Cu2CaGeTe4 in I-42m | DFT (LDA) (remark: doubtful) | hole mass (harmonic mean over directions): 0.435 m_e
Mg4RhCu3 in P4/mmm | r²SCAN+SOC | formation energy: -0.18 eV/atom
ZrNbTiN3 in P6_322 | MS-B86bl | formation energy: -1.12 eV/atom
InGaTe5 in I-4 | DD-PBE0 | calculated band gap: 1.40 eV
P2Se in P2_1/m | PET-OMat-S+D3(BJ) (machine-learned potential) | volume: 19.9 Å³/atom
CsGaAsH in P3m1 | DFT-PBEsol (remark: without LO-TO splitting) | highest zone-center phonon: 1618 cm-1
hexagonal Ni3Sn, +1.6% biaxial strain in the (0001) plane, other dimensions held | PET-OMAD-S (machine-learned potential) | lowest optical phonon at the zone centre (negative if imaginary): 94.36 cm⁻¹
Pt2Mo-type VNi2 in Immm, -0.8% biaxial strain in the (010) plane | MEAM (force field) (remark: doubtful: it relaxed to a cell whose proportions differ from the given one's by over 8%) | lowest optical phonon at the zone centre (negative if imaginary): 241.2 cm⁻¹
TiAuIn2 in P4/mmm, -3.6% uniaxial strain along [001], other dimensions held | DFT-HSE06 | density of states within about 0.2 eV of the Fermi level: 0.420 states/eV per atom | mean Fermi velocity: 5.339 10⁵ m/s | energy relative to the unstrained cell: 13.41 meV/atom | uniaxial stress, positive in tension: -6.687 GPa
Cu2S3 in Fdd2 | DFT-PBEsol | lowest optical phonon at the zone centre (negative if imaginary): 56.67 cm⁻¹
ZrPt6Si4 in P-6m2 | DFT-HSE06 | formation energy: -0.94 eV/atom
RbLiHgTe in F-43m | DFT-PBEsol | electron effective mass: 0.34 m_e
BaKAuF6 in C2, on the lattice of BaAgAuF6 | HSE03 (remark: doubtful: this method may have relaxed the cell to another structure than the given one) | calculated smallest direct gap: 3.288 eV
TiO2-II, -1.5% biaxial strain in the (001) plane, other dimensions held | Buckingham (force field) | energy relative to the unstrained cell: 7.656 meV/atom | mean in-plane stress, positive in tension: -8.514 GPa
MgZnCd2Te3Se in Cm | DFT-PBEsol (remark: doubtful) | mean electronic relative permittivity: 7.888 | long-wavelength refractive index (mean over directions): 2.809
InGa4Sb2As3 in R3m | PET-OMat-S (machine-learned potential) (remark: without LO-TO splitting) | highest zone-center phonon: 242 cm-1
Co2ZrGe2 in I4/mmm, +1.6% biaxial strain in the (110) plane, other dimensions held | DFT-r2SCAN | mean distance to the nearest neighbour: 2.437 Å | shortest distance from Zr to its first shell of neighbours: 2.957 Å | longest distance from Zr to its first shell of neighbours: 3.176 Å
BeO in Pm-3n | PET-OMat-S (machine-learned potential) | lowest optical phonon at the zone centre (negative if imaginary): 330.3 cm⁻¹ | mean lattice thermal conductivity at 300 K: 64.33 W/(m K) | mean lattice thermal conductivity at 300 K with a single isotope of each element: 64.48 W/(m K) [lab value: BeO (wurtzite, P63mc): thermal conductivity 250 W/(m K) (ceramic)]
Li2SiS3 in Imm2 | DFT-HSE06 | calculated smallest direct gap: 2.664 eV
CuAg2In in I4/mmm | optB88-vdW | volume: 18.0 Å³/atom
CaCO3 in Ama2 | DFT-PBEsol | lowest optical phonon at the zone centre (negative if imaginary): 94.72 cm⁻¹
HgCd5S4Te2 in R3 | HISS | elastic constant C13: 37.76 GPa | elastic constant C33: 91.63 GPa | elastic constant C44: 15.21 GPa | Poisson's ratio (Hill average): 0.352 | longitudinal speed of sound in a polycrystal: 3.724 km/s | transverse speed of sound in a polycrystal: 1.782 km/s
LuNi4Ga in F-43m | rMS-RPBEl | volume: 13.2 Å³/atom
Ba2Rh2Si3Ge3 in C2, -0.75% uniaxial strain along [001] | PET-OMAD-S (machine-learned potential) | lowest optical phonon at the zone centre (negative if imaginary): 81.25 cm⁻¹
4H(a)-TaSe2 | rVV10 (remark: without LO-TO splitting) | highest zone-center phonon: 251 cm-1
Hf3TaN4 in Pmm2, +2.25% uniaxial strain along [100] | rev-vdW-DF2 | calculated band gap: 0.00 eV
TaRuAs in F-43m | LAK | hole mass (harmonic mean over directions): 0.637 m_e
SrCaAl2Si2O8F2 in C2, -2.25% biaxial strain in the (010) plane | evGW0@r²SCAN | calculated band gap: 8.60 eV
YAuSi in P63mc | HSEsol | density of states within about 0.2 eV of the Fermi level: 0.407 states/eV per atom
NbPt2 in Immm, +2% uniaxial strain along [010] | CHGNet 0.3.0 (machine-learned potential) (remark: without LO-TO splitting) | highest zone-center phonon: 110 cm-1
CdAu2Sn in Pm | HSE12 | density of states within about 0.2 eV of the Fermi level: 0.276 states/eV per atom | mean Fermi velocity: 10.57 10⁵ m/s
SrAg2PbS4 in I-42m, -0.75% uniaxial strain along [100] | DFT-r2SCAN | density of states within about 0.2 eV of the Fermi level: 0.555 states/eV per atom | energy relative to the unstrained cell: 0.334 meV/atom | uniaxial stress, positive in tension: -0.640 GPa